Computed values

- (112̄0) Al₄P₂S₃ surface in No. 187, 7.5 Å slab: vdW-DF-cx work function φ 5.37 eV
- IrPtO₄ in No. 47: DFT-PBE (remark: doubtful) enthalpy of formation -0.63 eV atom⁻¹